Computed values

## orthorhombic Au1 Ca6 Pt5 [Immm]
PBEsol results
θ<sub>D</sub> from elastic constants: 223.2 K

## monoclinic Cl2 I2 In2 Rb1 Tl1 [P2/m]
PBEsol results
θ<sub>D</sub> from elastic constants: 115.2 K

## tetragonal Cl5 I1 Li4 Tl2 [I-42m]
r²SCAN results
θ<sub>D</sub> from elastic constants: 167.8 K

## monoclinic Bi1 P3 Pd8 [Cm]
PET-MAD-S 1.6 (machine-learned potential) results
θ<sub>D</sub> from elastic constants: 187.3 K

## orthorhombic Al1 As2 Ga3 P2 [Fmm2]
PBEsol results
θ<sub>D</sub> from elastic constants: 389.0 K

## orthorhombic Al3 Ca1 Pt1 [Fmm2]
HSE06 results
θ<sub>D</sub> from elastic constants: 314.7 K

## tetragonal Mo1 Rh2 Zn1 [P4/mmm]
PBEsol results
θ<sub>D</sub> from elastic constants: 449.3 K

## Cd3Zn2Te5 [Cm]
PET-MAD-S 1.6 (machine-learned potential) results
θ<sub>D</sub> from elastic constants: 178.2 K

## monoclinic C1 F2 Lu1 Sc1 [C2/m]
HSE06 results
θ<sub>D</sub> from elastic constants: 410.8 K

## orthorhombic Bi3 Cu4 Sb1 Sr4 [Imm2]
r²SCAN results
θ<sub>D</sub> from elastic constants: 240.3 K

## monoclinic Cl5 Cs2 Tl3 [C2/m]
PBEsol results
θ<sub>D</sub> from elastic constants: 89.87 K

## rhombohedral Al1 Ga1 In1 O6 Sc1 [R3]
PBEsol results
θ<sub>D</sub> from elastic constants: 610.4 K

## orthorhombic Mg2 Ni1 O2 S2 [Cmmm]
PET-OMat-S (machine-learned potential) results
θ<sub>D</sub> from elastic constants: 525.3 K

## orthorhombic Cd1 S3 Te1 Zn3 [Imm2]
Stillinger-Weber (force field) results
θ<sub>D</sub> from elastic constants: 308.0 K

## rhombohedral Ag1 Al4 Cu3 O8 [R-3m]
PBEsol results
θ<sub>D</sub> from elastic constants: 582.6 K

## monoclinic Ga2 In1 P2 Sb1 [Cm]
PET-OMAD-S (machine-learned potential) results
θ<sub>D</sub> from elastic constants: 291.7 K

## monoclinic Co1 Cu1 Pd2 Ti8 [C2/m]
EAM (force field) results
θ<sub>D</sub> from elastic constants: 294.5 K

## Ba2AuSe [Pmmn]
PBEsol results
θ<sub>D</sub> from elastic constants: 155.8 K

## orthorhombic Al2 As3 In2 P1 [Cmm2]
MACE-MPA-0 (machine-learned potential) results
θ<sub>D</sub> from elastic constants: 285.8 K

## In3Ga3N5As [Cm]
PET-OMat-S (machine-learned potential) results
θ<sub>D</sub> from elastic constants: 370.2 K

## monoclinic C3 N6 Sc2 [C2/m]
r²SCAN results
θ<sub>D</sub> from elastic constants: 671.9 K

## alpha-PbO2-type GeO<sub>2</sub>
HISS results
θ<sub>D</sub> from elastic constants: 799.1 K
experiment: GeO2 (rutile, P42/mnm): Debye temperature 773.3 K (293 K, from elastic constants, Hill average of single-crystal elastic constants, ultrasonic pulse)

## hexagonal Ba2 Bi1 Li2 Sb1 [P-6m2]
PBEsol results
θ<sub>D</sub> from elastic constants: 218.6 K

## tetragonal Cd1 Ge4 O2 S12 Sr4 Zn1 [P-4]
HSE06 results
θ<sub>D</sub> from elastic constants: 278.2 K